low-cristobalite SiO₂(101) carrying 4.9 single (Q³) SiOH groups per 100 Å², reaction O-Si(SiCl3)Cl2* + glycol → O-Si(SiCl3)Cl(OCH2CH2OH)* + HCl (co-reactant's ligand exchange; following O-H* + Si2Cl6 → O-Si(SiCl3)Cl2* + HCl; the grafted Si is bonded to one O of the surface; SiCl3 = trichlorosilyl), calculated in a cell of 1.63 square nanometers by HSE06-D3(BJ)//r2SCAN+rVV10 (remark: not checked against measurements) → adsorption energy before reaction (negative if bound) -1.00 eV, reaction energy (from the separated reactants to the separated products) -0.29 eV, reaction energy (from the separated reactants to the separated products, at the best site found) -0.61 eV, reaction energy (from the separated reactants to the adsorbed products, before desorption) -0.83 eV, desorption energy of the gaseous product 0.53 eV
stepped silicon (001)-(2×1) surface, rebonded SB edge structure, all other surface sites capped by H, reaction SiH3CH3(g) → SiH3* + CH3* (dissociative adsorption) at the two atoms of the upper terrace's last dimer (bare Si and bare Si), cell cross-section 4.73 nm² parallel to the surface by HSE06-D3(BJ)//r2SCAN+rVV10 with a CCSD(T) cluster correction (remark: not checked against measurements; a bare dimer is flat rather than buckled in some state) → adsorption energy before reaction (negative if bound) -0.23 eV, reaction energy (from the separated reactants to the product) -2.23 eV